First-principles data

r²SCAN gives Hf3Sn in I4/mmm (species: F2 N2 O2) an energy liberated on incorporation of F2 of 10.19 eV per molecule, a F2 uptake by weight in the first reaction step of 15.5 %, an energy liberated on incorporation of N2 of 8.56 eV per molecule, a N2 uptake by weight in the first reaction step of 0.5 %, an energy liberated on incorporation of O2 of 12.10 eV per molecule and an O2 uptake by weight in the first reaction step of 0.5 %.
r²SCAN predicts that ordered Hf0.5Zr0.5O2 in P21/c (species: F2) has an energy liberated on incorporation of F2 of 4.50 eV per molecule and a F2 uptake by weight in the first reaction step of 22.8 %.